Calculations on a two-dimensional crystal of Sb2SSeTe [R3m] (layer count 3) with PBE+D3 (remark: doubtful) yield a valence band maximum below the vacuum level of 4.74 eV.